Simulation summary

[r2SCAN+rVV10//rev-vdW-DF2] adsorbed WO₂ on tetragonal WSi₂(112) (Si termination, 12.9 O/nm² preadsorbed), 1.24 nm² of surface per periodic cell (remark: the same calculation in rev-vdW-DF2 missed its lab check on clean surfaces; the surface itself rearranges; the layer rearranges into a higher form than its reference, and a lower one may exist; may include a further rebuilding of the surface; the clean surface was searched harder than the layer): ΔE_ads relative to the clean surface (positive = weaker adsorption) = 1.20 eV
[DD-PBE0 on HSE06 geometries] AlN, Sc-Y pair (ScAl–YAl), charge -1, spin 1/2, about C1 symmetry, nucleus: Al with 4 N at 1.85 to 1.90 Å, 5.4 Å from the atom with the most spin: ²⁷Al CQ = -2.77 MHz, local spin population from Voronoi analysis = 0.004 electrons
[r2SCAN+rVV10] Ge(111), with one H on each top Ge atom, etch step (*Ge)3GeBr + Br(g) → (*Ge)2GeBr2 + *Ge• (Br• breaking the Ge-Ge back bond), 1.25 nm² cell (remark: its electronic state is in doubt; without the halogen atom's spin-orbit coupling): zero-point energy correction to the reaction energy, from separated reactants to product = 0.01 eV
[DD-r2SCAN] monoclinic HfO₂, Mg-S pair (MgHf–SO), minimum-energy configuration at every charge state (remark: not checked against measurements): Ω_rel at q = 0 = 9.8 Å3, strain derivative of the formation energy in charge state 0 under tensile biaxial strain in the (001) plane = -160 meV/%, strain derivative of the defect formation energy under uniaxial tension along [100], charge state 0 = -165 meV/%
[r2SCAN on HSE06 geometries] c-In₂O₃, Al-Ga pair (AlIn–GaIn), charge +1, spin 1/2, on the In site with 6 O at a mean 2.18 Å and the In site with 6 O at a mean 2.19 Å, about C1 symmetry, nucleus: O with 1 Al at 1.96 Å and 2 In at 2.22 to 2.35 Å, with the most spin: ¹⁷O quadrupolar coupling constant CQ = -11.1 MHz, local spin population from Voronoi analysis = 0.715 electrons
[ωB97M(2) with measured sublimation enthalpies] MoBr₄(g) + 3/2 H₂(g) → Mo(s) + 1/2 Br₂(g) + 3 HBr(g) (remark: the same calculation in ωB97M-V missed its lab check): ΔrH(298 K) = 0.70 eV
[r2SCAN+rVV10//rev-vdW-DF2] Al(CH3CH(CH2)CH3)F2 adsorbed on Al/Ru-terminated RuAl(110) (remark: the same calculation in rev-vdW-DF2 missed its lab check on binding energies; the slab's lower magnetic state isn't used): adsorption Gibbs free energy ΔG_ads(T, p) at T = 200 °C and p = 10 Pa, harmonic approximation = -0.88 eV, adsorption Gibbs free energy ΔG_ads(T, p) at T = 300 °C and p = 10 Pa, harmonic approximation = -0.61 eV, adsorption Gibbs free energy ΔG_ads(T, p) at T = 400 °C and p = 10 Pa, harmonic approximation = -0.34 eV
[binary-encounter-Bethe (BEB) theory on Hartree-Fock orbitals with an ωB97M-V threshold] gaseous TiCp2, name: bis(cyclopentadienyl)titanium (remark: not checked against measurements): k_ion (Maxwellian electrons, kBT = 2 eV) = 1.6e-15 m³/s, k_ion (Maxwellian electrons, kBT = 3 eV) = 8.9e-15 m³/s, k_ion (Maxwellian electrons, kBT = 5 eV) = 4.4e-14 m³/s, k_ion (Maxwellian electrons, kBT = 10 eV) = 2e-13 m³/s